Computed values

SnBi3Sb6 [R3m]
functional: optB88-vdW
mean atomic volume: 33.3 Å3/atom